trigonal Cd3Zn3S4Se2 (No. 156) | Stillinger-Weber (force field) | Hill shear modulus: 36.73 GPa | isotropic Young's modulus in the Voigt–Reuss–Hill (VRH) scheme: 93.72 GPa | elastic tensor component C11: 123.2 GPa | elastic tensor component C12: 44.63 GPa | elastic tensor component C13: 41.51 GPa | elastic tensor component C33: 125.1 GPa
monoclinic ordered In0.75Ga0.25P0.75Sb0.25 (No. 6) | DFT (PBEsol) | Hill shear modulus: 30.13 GPa | isotropic Young's modulus in the Voigt–Reuss–Hill (VRH) scheme: 77.56 GPa | ν (Hill average): 0.287 | H_V (empirical estimate): 4.550 GPa | longitudinal wave velocity of the polycrystalline aggregate: 4.495 km/s | transverse elastic wave velocity in the polycrystal: 2.457 km/s
InGa5Sb6 (P3m1) | MACE-MPA-0+D3(BJ) (machine-learned potential) | Hill shear modulus: 24.46 GPa | isotropic Young's modulus in the Voigt–Reuss–Hill (VRH) scheme: 63.55 GPa | elastic tensor component C11: 85.35 GPa | elastic tensor component C12: 39.85 GPa | elastic tensor component C13: 28.99 GPa | elastic tensor component C33: 108.8 GPa
BeSiP2 (I-42d) | PET-OMAD-S (machine-learned potential) | Hill shear modulus: 62.47 GPa | isotropic Young's modulus in the Voigt–Reuss–Hill (VRH) scheme: 153.3 GPa | elastic tensor component C11: 151.7 GPa | elastic tensor component C12: 62.21 GPa | elastic tensor component C13: 64.28 GPa | elastic tensor component C33: 156.3 GPa
cubic RuPdSi (No. 216) | PET-OMAD-S (machine-learned potential) | Hill shear modulus: 64.28 GPa | isotropic Young's modulus in the Voigt–Reuss–Hill (VRH) scheme: 175.3 GPa | elastic tensor component C11: 372.2 GPa | elastic tensor component C12: 135.6 GPa | elastic tensor component C44: 41.67 GPa | ν (Hill average): 0.364
orthorhombic ordered In0.75Ga0.25Sb0.25As0.75 (No. 38) | DFT (PBEsol) | Hill shear modulus: 27.22 GPa | isotropic Young's modulus in the Voigt–Reuss–Hill (VRH) scheme: 69.97 GPa | ν (Hill average): 0.285 | H_V (empirical estimate): 4.110 GPa | longitudinal wave velocity of the polycrystalline aggregate: 4.029 km/s | transverse elastic wave velocity in the polycrystal: 2.208 km/s
rhombohedral SnB2TiSe6 (No. 148) | SOGGA | Hill shear modulus: 21.90 GPa | isotropic Young's modulus in the Voigt–Reuss–Hill (VRH) scheme: 57.24 GPa | elastic tensor component C11: 107.0 GPa | elastic tensor component C12: 44.07 GPa | elastic tensor component C13: 36.74 GPa | elastic tensor component C33: 45.32 GPa
orthorhombic Mg3Zr2TiPd6 (No. 71) | EAM (force field) | Hill shear modulus: 33.16 GPa | isotropic Young's modulus in the Voigt–Reuss–Hill (VRH) scheme: 92.16 GPa | max. Γ phonon freq. (computed cell): 319.1 cm⁻¹ | energy relative to the composition-weighted average of MgZrPd2 and MgTiPd2 in their Fm-3m forms: -9.115 meV per atom | ν (Hill average): 0.390 | longitudinal wave velocity of the polycrystalline aggregate: 5.019 km/s
tetragonal ordered BeSn0.5Ge0.5As2 (No. 82) | PET-OMat-S (machine-learned potential) | Hill shear modulus: 42.20 GPa | isotropic Young's modulus in the Voigt–Reuss–Hill (VRH) scheme: 103.4 GPa | elastic tensor component C11: 103.6 GPa | elastic tensor component C12: 42.84 GPa | elastic tensor component C13: 41.66 GPa | elastic tensor component C33: 103.3 GPa
TiMo3N4 (P-3m1) | MACE-MPA-0 (machine-learned potential) | Hill shear modulus: 180.8 GPa | isotropic Young's modulus in the Voigt–Reuss–Hill (VRH) scheme: 470.6 GPa | elastic tensor component C11: 618.8 GPa | elastic tensor component C12: 270.2 GPa | elastic tensor component C13: 249.3 GPa | elastic tensor component C33: 795.3 GPa
tetragonal Zr2Ge (No. 140) | MACE-MPA-0 (machine-learned potential) | Hill shear modulus: 74.23 GPa | isotropic Young's modulus in the Voigt–Reuss–Hill (VRH) scheme: 183.1 GPa | elastic tensor component C11: 202.7 GPa | elastic tensor component C12: 71.78 GPa | elastic tensor component C13: 73.79 GPa | elastic tensor component C33: 186.8 GPa
tetragonal LiBSe2 (No. 122) | MACE-MPA-0 (machine-learned potential) | Hill shear modulus: 26.08 GPa | isotropic Young's modulus in the Voigt–Reuss–Hill (VRH) scheme: 67.83 GPa | elastic tensor component C11: 93.38 GPa | elastic tensor component C12: 29.90 GPa | elastic tensor component C13: 47.19 GPa | elastic tensor component C33: 75.08 GPa
tetragonal Mg2AgAlS4 (No. 121) | PET-OMAD-S+D3(BJ) (machine-learned potential) | Hill shear modulus: 18.98 GPa | isotropic Young's modulus in the Voigt–Reuss–Hill (VRH) scheme: 52.05 GPa | elastic tensor component C11: 84.60 GPa | elastic tensor component C12: 61.13 GPa | elastic tensor component C13: 59.15 GPa | elastic tensor component C33: 79.08 GPa
monoclinic Cd5ZnTe4Se2 (No. 8) | DFT (PBEsol) | Hill shear modulus: 15.23 GPa | isotropic Young's modulus in the Voigt–Reuss–Hill (VRH) scheme: 41.09 GPa | max. Γ phonon freq. (computed cell): 196.1 cm⁻¹ | ν (Hill average): 0.349 | longitudinal wave velocity of the polycrystalline aggregate: 3.370 km/s | transverse elastic wave velocity in the polycrystal: 1.622 km/s
hexagonal AuZnGa (No. 189) | PET-OMat-S (machine-learned potential) | Hill shear modulus: 5.87 GPa | isotropic Young's modulus in the Voigt–Reuss–Hill (VRH) scheme: 17.11 GPa | elastic tensor component C11: 108.4 GPa | elastic tensor component C12: 91.00 GPa | elastic tensor component C13: 60.19 GPa | elastic tensor component C33: 56.41 GPa
Ba2Zn3CdO6 (C2) | DFT (PBEsol) | Hill shear modulus: 46.96 GPa | isotropic Young's modulus in the Voigt–Reuss–Hill (VRH) scheme: 123.8 GPa | max. Γ phonon freq. (computed cell): 584.8 cm⁻¹ | energy relative to the composition-weighted average of BaZn2O3 and BaCd2O3 in their Immm forms: 16.60 meV per atom | ν (Hill average): 0.318 | longitudinal wave velocity of the polycrystalline aggregate: 5.084 km/s